DFT results

compound, space group, system, theory, result, experimental value
Ga2TeSe2, Cc, -, r²SCAN+rVV10 with independent particles and r²SCAN+rVV10's gap, electronic permittivity by independent particles 8.48; spread of the onset of absorption between polarisations 0.15 eV, -
tetragonal RhVO₄, No. 109, "gap: own, wavelength: 589, thickness: 500", r²SCAN with independent particles and r²SCAN's gap, electronic permittivity by independent particles 16.67, -
rhombohedral GaGeSe, No. 166, -, r²SCAN+rVV10 with independent particles and r²SCAN+rVV10's gap, electronic permittivity by independent particles 9.93; spread of the onset of absorption between polarisations 1.22 eV, -
rhombohedral ZnGeP₂S₆, No. 146, -, r²SCAN with independent particles and HSE06's gap, electronic permittivity by independent particles 6.79; Abbe number 10.1; spread of the onset of absorption between polarisations 0.02 eV; limiting solar efficiency of a film 500 nm thick 2.5 %; absorption coefficient at 589 nm 0.00 per μm, -
monoclinic InGa₂Se₃, No. 12, -, r²SCAN+rVV10 with independent particles and HSE06's gap, electronic permittivity by independent particles 7.26; spread of the onset of absorption between polarisations 0.97 eV; limiting solar efficiency of a film 500 nm thick 18.5 %; absorption coefficient at 589 nm 0.98 per μm, -
NaMg4AlP4, C2/m, -, "an independent-particle absorption spectrum (r²SCAN, shifted to HSE06's gap)", electronic permittivity by independent particles 7.67; long-wave birefringence by independent particles 0.035; long-wave refractive index by independent particles 2.77; spread of the onset of absorption between polarisations 0.65 eV; computed height of the onset of absorption above the band gap 0.37 eV, -
CsInTe2, I4/mcm, "gap: HSE06, wavelength: 589, thickness: 500", r²SCAN+rVV10 with independent particles and HSE06's gap, electronic permittivity by independent particles 6.23, -
rock-salt BaO, -, -, r²SCAN with independent particles and G0W0's gap, electronic permittivity by independent particles 3.55; Abbe number 33.4; spread of the onset of absorption between polarisations 0.00 eV; absorption coefficient at 285 nm 6.14 per μm, electronic permittivity 3.9 (from n squared)
hexagonal SrInON, No. 186, -, r²SCAN with independent particles and r²SCAN's gap, electronic permittivity by independent particles 5.64; spread of the onset of absorption between polarisations 0.37 eV, -
ThTe2BrCl, P-1, -, "an independent-particle absorption spectrum (r²SCAN+D4, shifted to HSE06's gap)", electronic permittivity by independent particles 7.09; long-wave birefringence by independent particles 0.954; long-wave refractive index by independent particles 2.66; computed height of the onset of absorption above the band gap 1.07 eV, -
Cs2KLuF6, Fm-3m, "gap: HSE06, wavelength: 589, thickness: 500", r²SCAN with independent particles and HSE06's gap, electronic permittivity by independent particles 2.14, -
monoclinic BaAsS₃, No. 14, -, r²SCAN with independent particles and HSE06's gap, electronic permittivity by independent particles 5.08; Abbe number 12.7; spread of the onset of absorption between polarisations 0.06 eV; absorption coefficient at 589 nm 0.00 per μm, -
tetragonal KGa₂AsSe₂, No. 115, -, r²SCAN+rVV10 with independent particles and HSE06's gap, electronic permittivity by independent particles 6.74; spread of the onset of absorption between polarisations 0.50 eV; limiting solar efficiency of a film 500 nm thick 23.7 %; absorption coefficient at 589 nm 1.92 per μm, -
HgSbO3, P-31m, -, r²SCAN with independent particles and HSE06's gap, electronic permittivity by independent particles 4.04; spread of the onset of absorption between polarisations 1.08 eV; limiting solar efficiency of a film 500 nm thick 16.4 %; absorption coefficient at 589 nm 0.00 per μm, -
tetragonal Cs₂CaSnH₆, No. 99, -, r²SCAN with independent particles and r²SCAN's gap, electronic permittivity by independent particles 8.75; spread of the onset of absorption between polarisations 1.48 eV, -
rhombohedral Hg₃SnF₆, No. 148, -, r²SCAN+rVV10 with independent particles and HSE06's gap, electronic permittivity by independent particles 4.32; spread of the onset of absorption between polarisations 0.08 eV; limiting solar efficiency of a film 500 nm thick 1.9 %; absorption coefficient at 589 nm 0.00 per μm, -